Calculated properties

compound & symmetry & functional & net magnetic moment μ [μB per atom] \\
\hline
BaMnP2O7 & No. 2 & r2SCAN+U & 0.00 \\